Computed values

Mn3Pt4Ni (Cmmm), +1.2% uniaxial strain along [100] / PBEsol / atomic volume: 14 Å^3/atom
Co3 Sn4 (R-3m) / PBEsol / bulk elastic modulus: 124 GPa
Cr4 Ga1 (I4/m) / LDA (remark: doubtful: it includes the strain energy of another functional's geometry) / formation energy per atom: 0.0 eV per atom
Ag1 Ba4 Cu1 O8 Sc2 (I4/mmm) / MACE-MPA-0 (machine-learned potential) / atomic volume: 20 Å^3/atom
Hf1 Si2 Zr2 (P3m1) / MACE-MPA-0 (machine-learned potential) / atomic volume: 22 Å^3/atom
Hg1 S1 Se1 Zn1 (P3m1) / PBEsol / formation energy per atom: -0.4 eV per atom
Mg4S2I3Br (Cm) / r2SCAN+D3(BJ) / theoretical band gap: 3.0 eV
L12 triiron aluminide (Pm-3m) / PET-OMat-S (machine-learned potential) / atomic volume: 12 Å^3/atom
CdGa2O4 (R3m) / HSE06 / formation energy per atom: -1.7 eV per atom [lab value: CdGa2O4 (cubic): formation enthalpy -1355.6 kJ/mol (298 K)]
Hg2 P4 Sr3 (C2/m), under biaxial strain of +3% in the (010) plane / PBEsol / total energy per atom referenced to zero strain: 13.02 meV per atom / mean in-plane stress (negative in compression): 2.865 GPa
O8 Pb5 Sn1 (P-1) / HSE06 / theoretical E_g^dir: 3.719 eV / median ħω of optical transitions: 6.530 eV
Co1 Fe3 Ni2 (C2/m) / PBEsol / atomic volume: 11 Å^3/atom
Cu2 Ga3 Sc6 Sn1 (I4mm) / HSE06 / atomic volume: 19 Å^3/atom
C₁₄H₁₄N₄O₄ (P-1), under biaxial strain of +4.5% in the (100) plane / r²SCAN / theoretical E_g^dir: 2.024 eV
URuB4 (Cmmm), +1% uniaxial strain along [001] / rev-vdW-DF2 / theoretical band gap: 0.0 eV
Cd2 Hg1 Pb2 Se5 (Cm) / PBEsol / formation energy per atom: -0.4 eV per atom